DFT results

| formula | space group | theory | enthalpy of formation [eV/atom] |
|---|---|---|---|
| La2SiAs | Cmcm | r²SCAN+rVV10 | -1.29 |
| AgInZrBr6 | P-31c | r²SCAN+rVV10 | -1.12 |
| TlAcBi2O6 | R3 | DFT (r2SCAN) | -1.69 |
| Fe2Ni6Rh | C2/m | DFT (r2SCAN) | -0.08 |
| Tl2Mn2ZrS4 | C2/m | DFT (r2SCAN) | -1.02 |
| MgPd6Te2 | P-62m | DFT (r2SCAN) | -0.36 |
| CeNi5B2 | Immm | DFT (r2SCAN) | -0.39 |
| Ca2NiIn8 | P4/mmm | DFT (r2SCAN) | -0.36 |
| MgRu2Si2 | P4/mbm | DFT (r2SCAN) | -0.54 |
| Ta4CuGe | I422 | DFT (r2SCAN) | -0.26 |
| MgCo3Al2 | P4/mmm | DFT (r2SCAN) | -0.25 |
| ScRh3In2 | P-3m1 | DFT (r2SCAN) | -0.79 |
| RhZn3 | Pm-3m | DFT (r2SCAN) | -0.36 |
| Cu2MnSnSe3S | Cm | DFT (r2SCAN) | -0.52 |
| K2LiIF6 | P-1 | DFT (r2SCAN) | -2.37 |
| CaRuSi3 | I4mm | DFT (r2SCAN) | -0.49 |
| CsYbAlTe3 | Cmcm | r²SCAN+rVV10 | -1.25 |
| CuMnPdO4 | Imma | r²SCAN+U | -1.14 |
| CsNpSe2 | P63/mmc | r²SCAN+rVV10 | -1.80 |
| SrRuGe3 | P63/mmc | DFT (r2SCAN) | -0.43 |
| PuH2Br6 | C2/c | r²SCAN+rVV10 | -0.96 |
| NaPtI4 | C2/m | r²SCAN+rVV10 | -0.53 |
| PuTc4As2 | Cmmm | DFT (r2SCAN) | -0.52 |
| ordered In0.5Al0.5S | I4/mcm | DFT (r2SCAN) | -1.01 |
| TlMnSbSe3 | P21/m | r²SCAN+rVV10 | -0.54 |
| CoInTaS3 | P21/m | DFT (r2SCAN) | -0.78 |
| Hf4SiC2S | P-6m2 | DFT (r2SCAN) | -1.15 |
| BaAs2S4 | Cc | r²SCAN+rVV10 | -0.85 |
| Y4Cu3Sb8 | I-42m | DFT (r2SCAN) | -0.74 |
| Ba3Au3Ga2 | Cmcm | DFT (r2SCAN) | -0.67 |
| Sr3SeS2 | Immm | r²SCAN+rVV10 | -2.45 |
| Nb4Zn | C2/m | DFT (r2SCAN) | 0.02 |